Within DFT-r2SCAN, InAlN2 (P-4m2, #115) (remark: doubtful: it includes the strain energy of another functional's geometry) is found to have an energy relative to the Pmn21 phase of 7.36 meV atom⁻¹.
stannite Ag2ZnSnS4 was studied in PBE+rVV10L (remark: doubtful: it includes the strain energy of another functional's geometry), where its energy relative to the Pmn21 phase equals 6.53 meV atom⁻¹.
MgZnO2 (P3m1) was studied in rigid-ion Morse (force field), where its energy relative to the Pmn21 phase equals 1.08 meV atom⁻¹.
Zn2SSe (P-4m2) was studied in DFT-PBE (remark: doubtful: it includes the strain energy of another functional's geometry), where its energy relative to the Pmn21 phase equals -3.51 meV atom⁻¹.
Within PBE+D3, CaMgF4 (Cmc21, #36) is found to have an energy relative to the Pmn21 phase of -37.27 meV atom⁻¹.